{"compound": "MgF2(110)", "system": "top Mg atom (originally bonded to 5 F) carrying 1 THF, 1.58 nm² cell", "method": "r2SCAN+rVV10", "Mg Bader charge [e]": 1.79, "total Bader charge of the ligands [e]": 0.02, "outward atomic displacement of Mg [angstrom]": 0.17, "length of the shortest bond between Mg and a surface atom [angstrom]": 1.99, "remaining back-bond count of the Mg atom to the surface": 5}
{"compound": "clean AlN(11-20)", "system": "neutral Mg atom on Al's site, 1.07 nm² cell", "method": "r2SCAN+rVV10", "remark": "a state is metallic, and so sensitive to the k-mesh; charges from the smooth valence density", "Bader charge of the Mg atom (in the third atomic layer) [e]": 1.61}